Computed values

With PBEsol on r2SCAN geometries, we obtain for Ta-site Si in amorphous Cu<sub>50</sub>Ta<sub>50</sub> (mean over sites) (remark: not checked against measurements; a learned potential made the glass; only 1 site gave a value; sites were chosen for an easy hop of the host's atom) a binding energy with an adjacent tantalum vacancy, positive when binding is favorable of -0.33 eV and a barrier to jump into a neighbouring Ta vacancy of 0.43 eV. With PBEsol on r2SCAN geometries, we obtain for Ta-site Ge in amorphous Ru<sub>50</sub>Ta<sub>50</sub> (mean over sites) (remark: not checked against measurements; a learned potential made the glass; only 1 site gave a value; sites were chosen for an easy hop of the host's atom) a binding energy with an adjacent tantalum vacancy, positive when binding is favorable of 0.46 eV.